Computed values

Within r2SCAN meta-GGA, a free-standing 2D crystal of monoclinic WReS<sub>4</sub> (Cm) (1 layer) is found to have a density of states N(E) averaged over approximately E<sub>F</sub> ± 0.2 eV of 0.511 states/eV per atom.
Within DFT-LDA, a tetragonal NiBi<sub>4</sub>(100) slab (P4/nbm) (9.7 Å film) is found to have a density of states N(E) averaged over approximately E<sub>F</sub> ± 0.2 eV of 0.553 states/eV per atom.